First-principles data

We ran r²SCAN on a (100) slab of Al4YCa (F-43m, cubic) and found that its work function is 3.14 eV. We ran r²SCAN+rVV10 on Hg2InBi5 (Cm) and found that its magnetic moment is 0.00 μB per atom. When Sn2BaCl6 (P21/c, monoclinic) is calculated with HSE06+D3, the volume is 27.2 Å³ per atom. When BeCd3S4 (I-42m, tetragonal) is calculated with r²SCAN+rVV10, the formation energy is -0.88 eV per atom. We ran r²SCAN on a (013) slab of ordered Ta0.5Nb0.5VNi (Amm2, orthorhombic) (spin-restricted) and found that its surface energy is 2.77 J/m². When Mo2GaLiO8 (P-1, triclinic) is calculated with r²SCAN+rVV10, the electrons' distance to the next band at their edge is 0.39 eV, the holes' least distance to the next band, among the states near their edge is 0.02 eV, the hole mass in the lightest direction is 7.45 mₑ, the hole mass in the heaviest direction is 20.35 mₑ, the distance from the holes' edge to the other spin's is 0.00 eV and the holes' distance to the next band at their edge is 0.15 eV. We ran band alignment in G0W0 (on r²SCAN's bands) on a (01-11) slab of Y2O2Se (P-3m1, trigonal) and found that its ionisation energy by G0W0 at the most stable face is 6.19 eV and its electron affinity by G0W0 at the most stable face is 2.26 eV. When pyrite-type RhTe2 is calculated with r²SCAN, the shear modulus is 56 GPa and the Young's modulus is 141 GPa. We ran PBEsol on Zn3Mo (Pm-3m, cubic) and found that its formation energy is -0.06 eV per atom. When tetragonal WSi2 (I4/mmm, tetragonal) is calculated with PBEsol, the shear modulus is 200 GPa and the Young's modulus is 467 GPa. When WSi2 (I4/mmm) is measured, the shear modulus is 204 GPa and the Young's modulus is 468 GPa. When Y2AsO (Pmmn, orthorhombic) is calculated with r²SCAN, the volume is 21.0 Å³ per atom. We ran r²SCAN+rVV10 on a (120) slab of Ga2MgGeN4 (Pmn21, orthorhombic) and found that its surface energy is 2.08 J/m². We ran r²SCAN on SiC6As2H18Cl4 (P21/c) and found that its electronic permittivity by r2SCAN is 2.86. We ran r²SCAN on a (100) slab of Ba5P2O2 (Ima2, orthorhombic) and found that its surface energy is 0.50 J/m². When Ca8Y7Bi8AlSe32 (Cm) is calculated with r²SCAN, the magnetic moment is 0.00 μB per atom. When NbHfO4 (I41md, tetragonal) is calculated with r²SCAN, at 300 K with vibrations, the volume at 300 K with vibrations by r2SCAN is 12.34 Å³ per atom.